DFT results

Q: What does r2SCAN give for AgV (#129)?
A: The enthalpy of formation is 0.24 eV atom⁻¹.

Task: estimate the PBEsol result for W<sub>2</sub>Nb<sub>2</sub>CN<sub>3</sub> (#25) (using the V<sub>2</sub>W<sub>2</sub>CN<sub>3</sub> cell parameters).
Answer: electron-phonon coupling strength λ 0.442 and electronic mean free path at T = 300 K 6.927 nm

Task: estimate the HSE06 result for FeNaI<sub>4</sub> (#82).
Answer: calculated VBM–CBM gap 2.64 eV

Measurements on unstrained BeO (wurtzite, P63mc) find an exciton binding energy of 175 meV and a refractive index of 1.73 (at 589 nm, 293 K).
Task: estimate the HSE06+BSE result for BeO (P42/mnm) (+2.4% biaxial strain in the (001) plane, other dimensions held).
Answer: binding energy E<sub>b</sub> of the lowest-energy direct exciton 0.711 eV and BSE refractive index at 589 nm 1.762

Q: What does r2SCAN give for barium yttrium oxide (#227) (remark: without LO-TO splitting)?
A: The top zone-centre optical mode is 565 1/cm.

Task: estimate the r2SCAN result for BeHgZnS3 (Imm2).
Answer: lowest optical-branch frequency at the BZ center (negative for an imaginary mode) 33.17 1/cm

Task: estimate the PET-MAD-S 1.6 (machine-learned potential) result for PbSi3Ge4 (R3m).
Answer: volume per atom 23.8 Å³ per atom

Task: estimate the optB88-vdW result for NbSi3C4 (P3m1).
Answer: electronic density of states near the Fermi level (within about 0.2 eV) 0.319 states/eV per atom

Q: What does PBEsol give for Cd<sub>2</sub>NaCsAs<sub>2</sub> (#164)?
A: The G<sub>H</sub> is 16.54 GPa, the modulus of elasticity (Hill average) is 42.16 GPa, the C11 is 70.39 GPa, the C12 is 21.07 GPa, the C13 is 22.37 GPa and the C33 is 30.82 GPa.

Q: What does BLYP give for WYBaNaO<sub>6</sub> (#216)?
A: The volume per atom is 15.0 Å³ per atom.

Q: What does PBEsol give for Au<sub>6</sub>VTa (#65)?
A: The lowest optical-branch frequency at the BZ center (negative for an imaginary mode) is 47.73 1/cm.

Q: What does HSE06 give for MoNi4 (I4/m) (remark: without LO-TO splitting)?
A: The top zone-centre optical mode is 264 1/cm.